Calculated properties

Task: estimate the MACE-MPA-0+D3(BJ) (machine-learned potential) result for a neutral Ti vacancy (site 2 of 2) in BaSrTi2O6 [R3m] (30-atom cell, from the pure elements).
Answer: defect formation enthalpy ΔH_f 12.73 eV

Q: What does MACE-MPA-0 (machine-learned potential) give for a neutral Al-on-In antisite defect (Al_{In}) (site 2 of 3) in AlIn₃O₆ [R3] (40-atom simulation cell, with respect to the elemental phases)?
A: The defect formation enthalpy ΔH_f is -3.01 eV.